Computed values

formula & theory & remark & thermochemical threshold E$_{th}$(0 K) [eV] \\
\hline
the gas-phase ion-pair formation e⁻ + TaBr → Ta⁺ + Br⁻ + e⁻ & ωB97M-V//ωB97X-D3(BJ) & not checked against measurements; includes a large, rough spin-orbit shift; a ground state's spin is unsure; an atom's spin-orbit lowering may be too small & 7.97 \\
gas-phase electron-impact dissociative ionization e + VO(NH$_{2}$) → VO⁺ + NH$_{2}$ + 2e & r2SCAN-D4//ωB97X-D3(BJ) & not checked against measurements & 10.77 \\